Computed values

| Compound | Space group | Case | Method | Remark | Result |
|---|---|---|---|---|---|
| MgGa2 | I4/mmm | (110) surface, 10.7 Å film | r2SCAN+SOC | - | E_surf 0.6 J m⁻² |
| tetragonal SrGaAlSe4 | P4/nbm | - | DFT-LDA | - | calculated smallest direct gap 1.919 eV |
| orthorhombic LaNi2Al5 | Immm | Cu_{Ni} defect, 1 of 8 replaced | r2SCAN meta-GGA | - | DOS within ~0.4 eV of EF 0.318 states/eV per atom |
| rhombohedral Ca4RhAg3 | R-3m | neutral V_{Ca} defect (next to 5 Ag, 6 Ca and 3 Rh), 32-atom cell, chemical potentials of the pure elements | r2SCAN meta-GGA | doubtful | defect formation enthalpy ΔHf 1.4 eV |
| orthorhombic Rb2CuTaS4 | Fddd | neutral V_{S} defect, calculated in a cell of 32 atoms | r2SCAN+D3(BJ)-ATM | - | calculated widest band gap in the vicinity of the Fermi level 2.072 eV; calculated energy separation between the highest filled and lowest empty states 2.072 eV |
| orthorhombic InGa4P4As | Imm2 | Ge_{Ga} defect (site 3 of 4), 1 of 12 replaced | r2SCAN meta-GGA | - | energy of substitution 1.9 eV |
| orthorhombic Sr5Ag3 | Fmmm | neutral Sr_{i} defect, calculated in a cell of 32 atoms | r2SCAN meta-GGA | - | DOS within ~0.4 eV of EF 0.711 states/eV per atom |
| orthorhombic ZrAu3 | Pmmn | - | MACE-MPA-0 (machine-learned potential) | - | volume 19 Å³ per atom |
| tetragonal Hf3Pd5 | P4/mmm | - | MACE-MPA-0 (machine-learned potential) | - | lowest ω_opt(Γ) (< 0 if imaginary) 52.64 cm^-1 |
| TiAu4 | C2/m | Bi substituting for Ti, 1 in 6 | r2SCAN meta-GGA | - | DOS within ~0.4 eV of EF 0.534 states/eV per atom |
| monoclinic Nb5V(100) surface | C2/m | d_slab = 14.5 Å | DFT (PBEsol) | - | WF 3.8 eV |
| orthorhombic Ta4Ga2N(010) surface | Pbam | d_slab = 14.7 Å | HSEsol+SOC | doubtful: it includes the strain energy of another functional's geometry | E_surf 3.1 J m⁻² |
| triclinic Ba2HgAsSb | P-1 | neutral V_{As} defect, 30-atom cell, chemical potentials of the pure elements | SevenNet-0 (machine-learned potential) | - | defect formation enthalpy ΔHf 1.1 eV |
| orthorhombic Zr3Ni4Si4 | Immm | - | MACE-MPA-0 (machine-learned potential) | - | K0 168 GPa |
| orthorhombic Al2Ga3Sb3Se3 | Pmm2 | - | MS0 | doubtful: it includes the strain energy of another functional's geometry | excess enthalpy over a mechanical mixture of Pmm2 Al5Sb3Se3 and Pmm2 Ga5Sb3Se3 21.64 meV per atom |
| monoclinic MnFe4CoNi2 | P2/m | neutral Co_{Fe} defect (next to 4 Fe, 4 Mn and 4 Ni), calculated in a cell of 32 atoms | HSEsol | - | DOS within ~0.4 eV of EF 0.400 states/eV per atom; DOS spin polarization near EF -47.30 %; net spin magnetization integrated over the cell 73.34 μB; largest on-site spin moment 3.580 μB |